Within rMS-RPBEl, NaAgBaMnV$_{2}$O$_{8}$ (P3m1, trigonal) (remark: doubtful) is found to have a hole eff. mass (directional harmonic avg.) of 5.297 m0. Within DFT-r2SCAN, Li$_{3}$VO$_{4}$ (I-42m, tetragonal) is found to have a ρ$_{calc}$ of 2.684 g cm⁻³, a mean nearest-neighbour distance of 1.811 angstrom, a lattice parameter along the a axis of 4.415 angstrom, a lattice constant c of 8.618 angstrom and a ⟨d⟩ from the Li site to its 4 NNs of 1.963 angstrom. NiCo$_{3}$Ge$_{3}$Si (R3, rhombohedral) (under biaxial strain of -0.8% in the (10-10) plane) was studied in DFT-r2SCAN, where its theoretical E$_{gap}$ equals 0.0 eV. NiTa$_{2}$O$_{6}$ (Cmmm, orthorhombic) was studied in PBEsol+DMFT (remark: not the ground state), where its theoretical E$_{gap}$ equals 2.6 eV. BaCaCd$_{2}$Bi$_{4}$ (Imma, orthorhombic) was studied in MGGAC (remark: doubtful), where its N(E) within ~0.4 eV of E$_{F}$ equals 0.262 states/eV per atom. Within MACE-MPA-0 (machine-learned potential), CoNi$_{2}$Sn$_{4}$ (R-3m, rhombohedral) is found to have an elastic modulus C$_{44}$ of 57.07 GPa, a Hill-averaged Poisson ratio of 0.318, an aggregate compressional wave velocity V$_{P}$ of 4.312 km/s, a speed of sound (shear waves, polycrystal) of 2.229 km/s and an elastic Debye temperature θ$_{D}$ of 279.7 K. CH$_{3}$N$_{3}$O$_{2}$S (P-1, triclinic) (+3% uniaxial strain parallel to [001]) was studied in HSE06+D3, where its electron band mass equals 6.13 m0. Within evGW@r2SCAN, Ba2LaRuO6 (No. 148) (ε = +3% along [0001], all other strain components zero) is found to have a theoretical E$_{gap}$ of 2.5 eV. YAgS$_{2}$ (C2/m, monoclinic) was studied in DFT-PBEsol, where its hole eff. mass (directional harmonic avg.) equals 0.436 m0, its Hill-averaged shear modulus G$_{H}$ equals 22.52 GPa, its isotropic Young's modulus in the Voigt–Reuss–Hill (VRH) scheme equals 59.81 GPa, its Hill-averaged Poisson ratio equals 0.328 and its aggregate compressional wave velocity V$_{P}$ equals 4.252 km/s. Within DFT-r2SCAN, Sc2CoNiO6 (P21/c) is found to have a ρ$_{calc}$ of 5.288 g cm⁻³, a mean nearest-neighbour distance of 1.933 angstrom, a lattice parameter along the a axis of 4.870 angstrom, a b of 5.231 angstrom, a lattice constant c of 8.834 angstrom and a β (conventional cell) of 122.1 degrees. Within DFT (LDA), CrN (P6$_{3}$/mmc, hexagonal) is found to have a N(E) within ~0.2 eV of E$_{F}$ of 0.699 states/eV per atom. Within DFT-HSE06, Ta$_{3}$Pd (Cmcm, orthorhombic) is found to have a V/N of 17 Å³/atom.